Na5NdW4O16 (I41/a): theory against experiment

### Density
| source | value | notes |
|---|---|---|
| r2SCAN meta-GGA | 5.45 g/cm³ | calculated |
| measured | 5.43 g/cm³ | tetragonal, from lattice constants |